## diamond cubic Si (Fd-3m), N on Si's site, in its lowest form at each charge
r²SCAN results
relaxation volume (charge 0): -18.7 Å³
slope of the formation energy with tensile biaxial strain in the (001) plane (charge 0): 143 meV/%
slope of the formation energy with tensile strain under uniaxial stress along [110] (charge 0, minimum over orientations): 8 meV/%
slope of the formation energy with tensile strain under uniaxial stress along [110] (charge 0, maximum over orientations): 126 meV/%

## KHg₂ (Imma), r2SCAN structure, axes a < b < c
LAK + Boltzmann transport with a constant mean free path results
remark: the same calculation in r2SCAN missed its lab check
ordinary weak-field Hall coefficient at 295 K (negative if electron-like) (field along a): -3.08 ×10⁻¹⁰ m³/C
ordinary weak-field Hall coefficient at 295 K (negative if electron-like) (field along b): -4.63 ×10⁻¹⁰ m³/C
ordinary weak-field Hall coefficient at 295 K (negative if electron-like) (field along c): -2.99 ×10⁻¹⁰ m³/C
ordinary weak-field Hall coefficient at 295 K (negative if electron-like) (averaged over directions): -3.57 ×10⁻¹⁰ m³/C